First-principles data

Formula, Case, Functional, Remark, Result
corundum (Al2O3), "substitutional Co on the Al site (Co_Al), 1 × 10^20 defects per cm^3, each with charge -1 and 3 unpaired electrons, no phonon scattering by free carriers", HSE06 (partly with r2SCAN force constants) + T-matrix and Boltzmann transport, the same calculation in r2SCAN missed its lab check on dopants that give free carriers; the defect's scattering is probably a little low; leaves out scattering by the defect's spin or reorientation, ⟨τph-def⁻¹⟩ at 2 THz (IFC perturbation only) 0.11 ns⁻¹; ⟨τph-def⁻¹⟩ at 3 THz (IFC perturbation only) 0.57 ns⁻¹; ⟨τph-def⁻¹⟩ at 4 THz (IFC perturbation only) 1.9 ns⁻¹; ⟨τph-def⁻¹⟩ at 6 THz (IFC perturbation only) 15 ns⁻¹; ⟨τph-def⁻¹⟩ at 8 THz (IFC perturbation only) 47 ns⁻¹; ⟨τph-def⁻¹⟩ at 12 THz (IFC perturbation only) 90 ns⁻¹
GaAs, "substitutional C on the As site (C_As), [defect] = 1×10²⁰ cm⁻³, q = -1, ignoring scattering from mobile carriers", PBEsol (partly with r2SCAN force constants) + T-matrix and Boltzmann transport, the same calculation in r2SCAN missed its lab check on dopants that give free carriers; the defect's scattering is probably a little low, ⟨τph-def⁻¹⟩ at 0.5 THz (IFC perturbation only) 0.0052 ns⁻¹; ⟨τph-def⁻¹⟩ at 1 THz (IFC perturbation only) 0.16 ns⁻¹; ⟨τph-def⁻¹⟩ at 1.5 THz (IFC perturbation only) 2.3 ns⁻¹; ⟨τph-def⁻¹⟩ at 2 THz (IFC perturbation only) 19 ns⁻¹; ⟨τph-def⁻¹⟩ at 3 THz (IFC perturbation only) 72 ns⁻¹; ⟨τph-def⁻¹⟩ at 4 THz (IFC perturbation only) 4.9 ns⁻¹
InP, "substitutional Ca on the In site (Ca_In), [defect] = 1×10²⁰ cm⁻³, q = -1, ignoring scattering from mobile carriers", HSE06 (partly with r2SCAN force constants) + T-matrix and Boltzmann transport, the same calculation in r2SCAN missed its lab check on dopants that give free carriers; the defect's scattering is probably a little low, ⟨τph-def⁻¹⟩ at 0.5 THz (IFC perturbation only) 0.12 ns⁻¹; ⟨τph-def⁻¹⟩ at 1 THz (IFC perturbation only) 3.7 ns⁻¹; ⟨τph-def⁻¹⟩ at 1.5 THz (IFC perturbation only) 120 ns⁻¹; ⟨τph-def⁻¹⟩ at 2 THz (IFC perturbation only) 61 ns⁻¹; ⟨τph-def⁻¹⟩ at 3 THz (IFC perturbation only) 35 ns⁻¹
GaP, "substitutional Zr on the Ga site (Zr_Ga), [defect] = 1×10²⁰ cm⁻³, q = +1, ignoring scattering from mobile carriers", r2SCAN + T-matrix and Boltzmann transport, this method missed its lab check on dopants that give free carriers; the defect's scattering is probably a little low, ⟨τph-def⁻¹⟩ at 0.5 THz (IFC perturbation only) 0.034 ns⁻¹; ⟨τph-def⁻¹⟩ at 1 THz (IFC perturbation only) 0.63 ns⁻¹; ⟨τph-def⁻¹⟩ at 1.5 THz (IFC perturbation only) 4.3 ns⁻¹; ⟨τph-def⁻¹⟩ at 2 THz (IFC perturbation only) 23 ns⁻¹; ⟨τph-def⁻¹⟩ at 3 THz (IFC perturbation only) 76 ns⁻¹
InAs, "substitutional Ga on the In site (Ga_In), neutral charge state, defect density 1×10²⁰ cm⁻³", PBEsol (partly with r2SCAN force constants) + T-matrix and Boltzmann transport, the same calculation in r2SCAN missed its lab check; the host's gap nearly or wholly closes in this functional, ⟨τph-def⁻¹⟩ at 0.5 THz (IFC perturbation only) 0.016 ns⁻¹; ⟨τph-def⁻¹⟩ at 1 THz (IFC perturbation only) 0.69 ns⁻¹; ⟨τph-def⁻¹⟩ at 1.5 THz (IFC perturbation only) 16 ns⁻¹; ⟨τph-def⁻¹⟩ at 2 THz (IFC perturbation only) 16 ns⁻¹
baddeleyite-type HfO2, "substitutional C on the Hf site (C_Hf), neutral, off-site C, vacancy–interstitial-like, defect concentration 1×10²⁰ cm⁻³", HSE06 (partly with r2SCAN force constants) + T-matrix and Boltzmann transport, the same calculation in r2SCAN missed its lab check; the host's anharmonic force constants fit less well than usual, ⟨τph-def⁻¹⟩ at 1.5 THz (IFC perturbation only) 16 ns⁻¹; ⟨τph-def⁻¹⟩ at 2 THz (IFC perturbation only) 63 ns⁻¹; ⟨τph-def⁻¹⟩ at 3 THz (IFC perturbation only) 120 ns⁻¹; ⟨τph-def⁻¹⟩ at 4 THz (IFC perturbation only) 110 ns⁻¹; ⟨τph-def⁻¹⟩ at 6 THz (IFC perturbation only) 140 ns⁻¹; ⟨τph-def⁻¹⟩ at 8 THz (IFC perturbation only) 140 ns⁻¹
ZnSe, "substitutional Sn on the Zn site (Sn_Zn), [defect] = 1×10²⁰ cm⁻³, q = +2, ignoring scattering from mobile carriers", PBEsol (partly with r2SCAN force constants) + T-matrix and Boltzmann transport, the same calculation in r2SCAN missed its lab check on dopants that give free carriers; the defect's scattering is probably a little low; the change in the bonds probably reaches beyond the atoms calculated, ⟨τph-def⁻¹⟩ at 0.5 THz (IFC perturbation only) 0.029 ns⁻¹; ⟨τph-def⁻¹⟩ at 1 THz (IFC perturbation only) 0.52 ns⁻¹; ⟨τph-def⁻¹⟩ at 1.5 THz (IFC perturbation only) 9.9 ns⁻¹; ⟨τph-def⁻¹⟩ at 2 THz (IFC perturbation only) 56 ns⁻¹; ⟨τph-def⁻¹⟩ at 3 THz (IFC perturbation only) 15 ns⁻¹
monoclinic ZrO2, "substitutional Sb on the Zr site (Sb_Zr), [defect] = 1×10²⁰ cm⁻³, q = +1, ignoring scattering from mobile carriers", PBEsol (partly with r2SCAN force constants) + T-matrix and Boltzmann transport, the same calculation in r2SCAN missed its lab check on dopants that give free carriers; the defect's scattering is probably a little low; the host's anharmonic force constants fit less well than usual, ⟨τph-def⁻¹⟩ at 1.5 THz (IFC perturbation only) 13 ns⁻¹; ⟨τph-def⁻¹⟩ at 2 THz (IFC perturbation only) 83 ns⁻¹; ⟨τph-def⁻¹⟩ at 3 THz (IFC perturbation only) 54 ns⁻¹; ⟨τph-def⁻¹⟩ at 4 THz (IFC perturbation only) 42 ns⁻¹; ⟨τph-def⁻¹⟩ at 6 THz (IFC perturbation only) 51 ns⁻¹; ⟨τph-def⁻¹⟩ at 8 THz (IFC perturbation only) 64 ns⁻¹